4L WSe2 (AbA/CaC/AbA/BaB), stacking written from the bottom layer up, anion sites capitalized | LDA (remark: not checked against measurements) | cell parameter a (kept at the isolated-layer value) 3.252 Å | electrostatic potential step Δφ across the slab (vacuum above minus below) 0.9 mV | vertical electric polarisation P_2D (upwards taken as positive) 0.008 pC/m
a stack of MoS2, WS2 and WS2 (bottom to top) in AbA BcB CbC stacking, sites lettered from the bottom, anions in capitals, strained to a common lattice | optB86b-vdW (remark: not checked against measurements) | lattice constant 3.166 Å | Eb per interface 25.14 meV/Å^2 | electrostatic potential step Δφ across the slab (vacuum above minus below) -22.8 mV | vertical electric polarisation P_2D (upwards taken as positive) -0.202 pC/m
AbA BcB AbA polytype of 3-layer WS2, stacking written from the bottom layer up, anion sites capitalized | optB86b-vdW (remark: not checked against measurements) | cell parameter a (kept at the isolated-layer value) 3.168 Å | Eb per interface 24.99 meV/Å^2 | electrostatic potential step Δφ across the slab (vacuum above minus below) 0.0 mV | vertical electric polarisation P_2D (upwards taken as positive) 0.000 pC/m
5-layer stack of MoS2 in AbA BcB AbA BcB CaC stacking, stacking written from the bottom layer up, anion sites capitalized | rev-vdW-DF2 (remark: not checked against measurements) | cell parameter a (kept at the isolated-layer value) 3.163 Å | Eb per interface 22.66 meV/Å^2 | electrostatic potential step Δφ across the slab (vacuum above minus below) -126.0 mV | vertical electric polarisation P_2D (upwards taken as positive) -1.116 pC/m